Formula, System, Functional, Remark, Iridium 4f7/2 electron binding energy below the Fermi level after calibration against a single experimental peak [eV], EB(Ir 4f7/2) − EB(substrate Ir 4f7/2) [eV], Initial-state Ir 4f7/2 chemical shift referenced to the substrate signal [eV], Final-state component of the Ir 4f7/2 CLS (referenced to the substrate line) [eV]
pristine Ir(111), "surface Ir atom (bonded to 9 Ir, and to Zn of the adsorbate; level with the adsorbate-free surface's top heavy atom; one of 3 alike) beside reacted ZnEt2 (split into C2H5Zn (on Ir) and C2H5 (on Ir)), coverage 0.98 × 10¹⁴ cm⁻²", r2SCAN ΔSCF on r2SCAN+rVV10 geometries, "its lab check passed, but had no case like this; other products may be lower", 60.32, -0.48, -0.53, 0.05